| compound | case | method | remark | reaction energy to the adsorbed products, relative to the separated reactants [eV] | ΔE, separated reactants → separated products [eV] | overall energy change from isolated reactants to isolated products (with annealing of the surface) [eV] | ΔE_des (gaseous product) [eV] |
|---|---|---|---|---|---|---|---|
| amorphous HfO₂ with 6.7 OH/nm² | reaction O-H* + SiH3(nBu) → O-SiH2(nBu)* + H2 (SiH3(nBu) = butylsilane), surface cell area 1.19 nm² | ωB97M-V//r2SCAN+rVV10 | not checked against measurements; one patch of a glass that a learned potential made | -1.39 | -1.30 | -1.51 | 0.09 |